DFT results

alpha-Sn (Fd-3m), Nb substituting for Sn, 12.5% Nb; PBEsol+DMFT; max. long-lived d moment (PM state): 0.889 μ_B; largest instantaneous d-shell moment m_inst: 2.027 μ_B
Ir3Co4 (R3m); PBEsol+DMFT; max. long-lived d moment (PM state): 0.893 μ_B; largest instantaneous d-shell moment m_inst: 1.659 μ_B
CsFeMo2O8 (P-3); PBEsol+DMFT (remark: not the ground state); max. long-lived d moment (PM state): 4.642 μ_B; largest instantaneous d-shell moment m_inst: 4.678 μ_B
NaNiAsO4 (R-3), chlorine at the oxygen position (ClO) (3-fold site), site fraction 1/24; PBEsol+DMFT; max. long-lived d moment (PM state): 1.878 μ_B; largest instantaneous d-shell moment m_inst: 1.915 μ_B